DFT results

Q: What does WC give for PbInScCl6 (P312, #149) (at the lattice parameters of ScInPbBr6)?
A: The mean electron mass is 2.66 electron masses.